Simulation summary

Q: What does HISS give for a germanium vacancy close to the interface between SiO$_{2}$ and Si$_{0.75}$Ge$_{0.25}$(110) strained to the Si lattice constant (6.8 Å into the Si$_{0.75}$Ge$_{0.25}$ from interface 1, site bonded to 1 Ge + 3 Si, E$_{F}$ at the Si$_{0.75}$Ge$_{0.25}$ VBM, vs. Ge) (remark: one site in one model; a nearby site is lower; a lower state of another sort isn't counted; not converged with the cell's size; not checked against measurements)?
A: The defect formation energy E$_{f}$ for q = +1 is 4.33 eV.

Task: estimate the r2SCAN result for Ga replacing Hf near the interface of an amorphous HfO$_{2}$ layer on amorphous In$_{3}$GaZn$_{2}$O$_{8}$ (5.8 Å into the amorphous HfO2 from interface 1, at a site bonded to 6 O, Fermi level at the VBM of amorphous In3GaZn2O8, against α-Ga and hcp Hf) (remark: one site in one model; not checked against measurements).
Answer: defect formation energy E$_{f}$ for q = +1 7.20 eV, defect formation energy E$_{f}$ for q = 0 7.50 eV and defect formation energy E$_{f}$ for q = -1 7.15 eV